Computed values

According to MACE-MPA-0 (machine-learned potential), a neutral Ti-on-Nb antisite in tetragonal NbTiO₄ (space group P4̄2₁m) (24-atom cell, from the pure elements) has a formation energy of -1.85 eV.